Calculated properties

*Al(CH3)Cl2 → *Al(CH3)Cl + *Cl over Mo(111)
functional: r2SCAN+rVV10//rev-vdW-DF2
remark: this method puts whole depositions too far uphill
reaction energy (each species adsorbed separately): -0.17 eV